Calculated properties

We ran RPBE + dilute-defect thermodynamics on zirconium antisite on the silicon site paired with silicon interstitial in ZrSi [Cmcm] (minimum-energy arrangement from the configurations searched) (remark: not checked against measurements) and found that its effective formation energy at 300 °C in the stoichiometric crystal is 7.63 eV, its effective defect formation energy E_f,eff from the local Arrhenius slope of concentration at 300 °C, off-stoichiometric with 0.2 at.% excess Si is 9.07 eV and its effective defect formation energy E_f,eff from the local Arrhenius slope of concentration at 300 °C, off-stoichiometric with 0.2 at.% excess Zr is 5.53 eV.